Computed values

According to DD-PBE0 on HSE06 geometries, the Sn–Sr complex (Sn_Hf–Sr_Hf) in monoclinic HfO2 (P2_1/c) (charge -1, spin 1/2, about C1 symmetry, nucleus: Hf with 7 O at 2.04 to 2.21 Å, 2.17 Å from the atom with the most spin) (remark: this charge is never the stable one) has an atomic spin population (Voronoi partitioning) of -0.006 electrons.
At the PBEsol on HSE06 geometries level, Ca on Al's site next to Y on Al's site in alpha-Al2O3 (R-3c) (charge 0, spin 1/2, about C1 symmetry, nucleus: Al with 6 O at 1.81 to 1.98 Å, 1.96 Å from the atom with the most spin) shows an atomic spin population (Voronoi partitioning) of -0.005 electrons.
According to r²SCAN on HSE06 geometries, a Nb atom occupying a Si lattice site in zinc-blende Si0.5Ge0.5 (an ordered alloy, charge 0, spin 1/2, about D2d symmetry, nucleus: Nb with 4 Ge at 2.54 Å, part of the defect and with the most spin) has an atomic spin population (Voronoi partitioning) of 0.855 electrons.
At the PBEsol on HSE06 geometries level, the Ga–S complex (Ga_Ge–S_Ge) in diamond-cubic Ge (at the measured lattice, charge 0, spin 1/2, about C3v symmetry, nucleus: Ge with 4 Ge at 2.45 Å, 7.94 Å from the atom with the most spin, mean of 6 alike) (remark: the cell is far too small for this state; sensitive to the k-mesh) shows an atomic spin population (Voronoi partitioning) of 0.009 electrons.